Computed values

SG4 run on AuBaSb [P63/mmc, hexagonal], neutral point defect V_Sb, vs. pure elements, 24 atoms/cell finished: formation enthalpy = 2.68 eV
HISS run on Sc2AsSe [R-3m], (11-20) surface, 5.7 Å film finished: WF = 3.43 eV